DFT results

PBEsol on HSE06 geometries predicts that H_i in zircon-type ZrSiO4 (charge 0, spin 1/2, about C1 symmetry, nucleus: H with 1 O at 0.99 Å and 1 Zr at 2.53 Å, part of the defect, 2.53 Å from the atom with the most spin) (remark: this charge is never the stable one) has an isotropic component of the ¹H hyperfine tensor of 8.71 MHz, a ¹H anisotropic hyperfine constant b (A∥ = a + 2b) of 3.15 MHz and a spin-up minus spin-down electron count in the atom's Voronoi cell of 0.016 electrons. PBEsol on HSE06 geometries predicts that the H_i–As_Ge pair in rutile germanium dioxide (space group P42/mnm) (charge +1, spin 1/2, about C1 symmetry, nucleus: H with 1 O at 0.99 Å, part of the defect, 2.52 Å from the atom with the most spin) (remark: this charge is never the stable one) has an isotropic component of the ¹H hyperfine tensor of -5.37 MHz, a ¹H anisotropic hyperfine constant b (A∥ = a + 2b) of 4.43 MHz and a spin-up minus spin-down electron count in the atom's Voronoi cell of 0.003 electrons.